DFT results

According to PBEsol, LiAsO₃ (#167) (+0.5% biaxial strain in the (0001) plane) has an electron effective mass of 0.41 m_e.
According to PBE, Na₃NbSe₄ (#217) has an electron effective mass of 0.92 m_e.
At the r2SCAN level, Ba₃SnTi₂O₉ (#35) (remark: doubtful) shows an electron effective mass of 1.09 m_e.
At the PBEsol level, Cs₂Pb₂Cl₃Br₃ (#115) shows an electron effective mass of 0.22 m_e.
According to PBEsol, Mg₄ZnCdO₆ (#6) (+0.5% biaxial strain in the (001) plane) has an electron effective mass of 0.28 m_e.
According to PBE, ScSb₃Se₃Te₃ (#8) (at 3 GPa) (remark: doubtful: the gap is so narrow that the bands may be inverted) has an electron effective mass of 0.23 m_e.
At the TPSS level, CdZnW₂O₈ (#3) (+2.4% uniaxial strain along [100]) (remark: doubtful) shows an electron effective mass of 1.92 m_e.
At the PBE level, Cu₃TaTe₄ (#215) shows an electron effective mass of 1.00 m_e.